- CdZn3S3Te (space group R3m), neutral Cd-on-Zn antisite, 32-atom cell: DD-r2SCANH calculated widest DOS gap near the Fermi level EF 2.367 eV, calculated electronic gap between occupied and empty levels 2.367 eV